[DFT-r2SCAN] KNaZnS2 (C2/c) (remark: without LO-TO splitting): highest zone-center phonon frequency = 334 cm-1
[DFT-PBEsol] CdGa4As4Se (R3m) (remark: without LO-TO splitting): highest zone-center phonon frequency = 267 cm-1
[DFT-r2SCAN] tetragonal Cs2SbOF5 (I4mm, tetragonal) (remark: without LO-TO splitting): highest zone-center phonon frequency = 794 cm-1
[MACE-MPA-0 (machine-learned potential)] tetragonal HfTiSi (P4/nmm, tetragonal), +2.4% [110] uniaxial strain (remark: without LO-TO splitting): highest zone-center phonon frequency = 310 cm-1
[PET-OMat-S (machine-learned potential)] zinc-blende BeS (F-43m), -1.5% biaxial strain in the (001) plane (remark: without LO-TO splitting): highest zone-center phonon frequency = 571 cm-1
[PBEsol+D4+SOC] rhombohedral RbK4CuSb2 (R-3m, rhombohedral) (remark: without LO-TO splitting): highest zone-center phonon frequency = 249 cm-1
[DFT-HSE06] L10 FePt (P4/mmm) (remark: without LO-TO splitting): highest zone-center phonon frequency = 239 cm-1
[HSE06+D3(BJ)] rhombohedral In4Se3S (R3m, rhombohedral), +0.5% [11-20] uniaxial strain (remark: without LO-TO splitting): highest zone-center phonon frequency = 276 cm-1